As measured, MnPt3 (Pm-3m) has an ordered moment of 3.64 μB (Cu3Au type, for Mn, ordered state). LDA+SOC gives L12 MnPt3 an average DOS within approximately ±0.2 eV of the Fermi level of 0.915 states/eV per atom, a highest spin magnetic moment among all atomic sites of 3.551 μ_B and a largest absolute orbital contribution to an atom's magnetic moment of 0.025 μ_B.

DFT (PBEsol) gives the Cr-Co compound CrCo2 in Cm, No. 8 (at p = 4 GPa) an average DOS within approximately ±0.2 eV of the Fermi level of 1.288 states/eV per atom, a degree of spin polarisation around E_F of 3.83 % and a highest spin magnetic moment among all atomic sites of 0.418 μ_B.